First-principles data

| formula | space group | case | method | vacuum work function [eV] |
|---|---|---|---|---|
| Cu2HfGa | P6_3/mmc | (10-10) surface | DFT (r2SCAN) | 4.72 |